First-principles data

According to r²SCAN molecular dynamics, the recoil ejection of W from the surface of initially adsorbate-free W(110) slab with O added at an areal density of 7.1 nm⁻² (outward normal recoil of W (10 W-W, 2 W-O surface bonds, depth 1.15 Å below the top atom), cell area 0.85 nm², 0 K) (remark: this method missed its lab check on differences between elements' cohesive energies; the free atom's calculated spin isn't the real one's; it probably has to squeeze past another atom) has an Eth for recoil ejection of 13.5 eV and a ratio of threshold recoil energy to frozen-atom removal energy of 1.19. According to r²SCAN molecular dynamics, the recoil ejection of Cl from the surface of initially bare amorphous InGaZnO4, then modified (added HCl: 0.9 per nm²) (kick along the outward normal to the Cl atom, which has 2 Cl-Zn bonds to the surface and is outermost, 1.16 nm² cell at 0 K) (remark: not checked against measurements; the fragment may still share charge with the slab where its flight was stopped; not converged with the k-mesh; a learned potential made the glass) has an Eth for recoil ejection of 4.74 eV and a ratio of threshold recoil energy to frozen-atom removal energy of 1.01. According to r²SCAN molecular dynamics, the recoil ejection of F from the surface of originally bare monoclinic ZrO₂(1̄11) on which O has been replaced by 2 F at 0.8 per nm² (fluorine at a depth of 0.18 Å from the slab's highest atom, attached through 2 F–Zr bonds, recoiling perpendicularly outward, 0 K, 1.33 nm² cell) (remark: not checked against measurements; the fragment may still share charge with the slab where its flight was stopped) has an Eth for recoil ejection of 8.15 eV and a ratio of threshold recoil energy to frozen-atom removal energy of 1.13. According to r²SCAN molecular dynamics, the recoil ejection of Cu from the surface of initially adsorbate-free Cu(111) slab with O added at an areal density of 13.7 nm⁻² (outward normal recoil of Cu (4 Cu-Cu, 2 Cu-O surface bonds, depth 0.93 Å below the top atom), cell area 0.66 nm², 0 K) (remark: this method missed its lab check on differences between elements' cohesive energies; it probably has to squeeze past another atom) has an Eth for recoil ejection of 7.77 eV and a ratio of threshold recoil energy to frozen-atom removal energy of 1.59.